* TiSBr [Pmmn, no. 59]: r²SCAN+rVV10 net spin moment 0.00 μB per atom
* Cs₂LaLuO₄ [P3̄m1, no. 164]: r²SCAN+rVV10 net spin moment 0.00 μB per atom
* CsSbF₆ [R3̄m, no. 166]: PBE0 net spin moment 0.00 μB per atom
* CsCr₃Bi₅ [Amm2, no. 38]: DFT-r2SCAN net spin moment 0.00 μB per atom